First-principles data

Task: estimate the r2SCAN meta-GGA result for the C_i-F_Mo defect pair (F off-center) in Mo (molybdenum) (space group No. 229) (108-site supercell, 3.02 Å apart, sharing 2 host neighbours, C beside 6 Mo, F beside 5 Mo).
Answer: off-centre shift of fluorine relative to its lattice site 1.10 Å